DFT results

Ba<sub>2</sub>Sb [I4/mmm] by WC (remark: doubtful) -> N(E) within ~0.4 eV of E<sub>F</sub> 0.550 states/eV per atom